am-HfO2 with a surface OH concentration of 6.7 per nm², surface Hf atom (bonded to 6 O, and to Cl of the adsorbate; 3.3 Å below the adsorbate-free surface's top heavy atom; one of 2 alike) beside intact adsorbed ZrCl4, adsorption density 0.84 nm⁻² by HSE06 ΔSCF on r2SCAN+rVV10 geometries (remark: its lab check passed, but had no case like this; one small patch, and a learned potential made the glass; a bond of the surface opens; less sure for a transition metal in a compound) => Hf 4f7/2 binding energy shift relative to the substrate peak 0.19 eV
α-cristobalite SiO2(101) with 4.9 single silanols per nm², Hf atom (in C13H17Hf; bonded to 11 C, and to O of the surface) of the adsorbed product of the step O-H* + Hf(MeCp)2Me(OMe) → O-Hf(MeCp)2Me* + MeOH, coverage 0.61 per nm² by r2SCAN ΔSCF on r2SCAN+rVV10 geometries (remark: not checked against measurements; the product may have lower forms; less sure for a transition metal in a compound) => core-level Hf 4f7/2 binding-energy shift (relative to Hf bonded to O and 11 C in gaseous Hf(MeCp)2Me(OMe)) 0.50 eV, initial-state part of the Hf 4f7/2 shift (relative to Hf bonded to O and 11 C in gaseous Hf(MeCp)2Me(OMe)) 1.06 eV, final-state (screening) part of the Hf 4f7/2 shift (relative to Hf bonded to O and 11 C in gaseous Hf(MeCp)2Me(OMe)) -0.56 eV